HSE gives Sr2SeF2 in P-3m1 a magnetic moment of 0.0 μB/atom.
r²SCAN predicts that K2InCr2HfS8 in C2/m (remark: the magnetic order is undecided) has a magnetic moment of 0.4 μB/atom.
r2SCAN+rVV10 gives Ta2W3Re2Al2 in I4/mmm a magnetic moment of 0.0 μB/atom.
r2SCAN+rVV10 gives MoCu2Zn6Sn7As16 in P-4 (remark: the magnetic order is undecided) a magnetic moment of 0.0 μB/atom.
r²SCAN gives Ag7Au11In2 in Pmm2 a magnetic moment of 0.0 μB/atom.
r2SCAN+rVV10 gives YBi2I3 in P31m a magnetic moment of 0.0 μB/atom.
r²SCAN predicts that ScGaO3 in R-3 has a magnetic moment of 0.0 μB/atom.
r²SCAN gives Nb3Ir in P4/mmm a magnetic moment of 0.0 μB/atom.
r²SCAN predicts that Cs20Li2Cu8GeNb8MoTe40 in C2 has a magnetic moment of 0.0 μB/atom.
r2SCAN+rVV10 gives Ti3ON3 in Pm-3m (remark: the magnetic order is undecided) a magnetic moment of 0.0 μB/atom.
r²SCAN gives ordered Rb0.5Li0.5O in P2_1/m a magnetic moment of 0.0 μB/atom.
r²SCAN gives GeIrO2 in P-3 a magnetic moment of 0.0 μB/atom.
r2SCANh predicts that Cu7Al2O10 in C2/m has a magnetic moment of 0.1 μB/atom.
r²SCAN gives Cu2ZnGeO4 in P2/c a magnetic moment of 0.0 μB/atom.
r2SCAN+rVV10 predicts that K2Ag(HF2)I2 in C222_1 has a magnetic moment of 0.0 μB/atom.
r2SCAN+rVV10 gives Cs2F in P-4m2 a magnetic moment of 0.0 μB/atom.